formula  symmetry  case  method  volume [Å3/atom]
NiCuAl  F-43m  -  PBE  14.4
ordered ZnS0.875Se0.125  No. 156  (0001) biaxial strain, ε = +0.75%  Stillinger-Weber (force field)  20.3